DFT results

At the r2SCAN level, interstitial fluorine (F_i) diffusion in rock-salt MgO (q=-1) (remark: this method missed its lab check) shows a migration barrier (in all three dimensions) of 0.83 eV.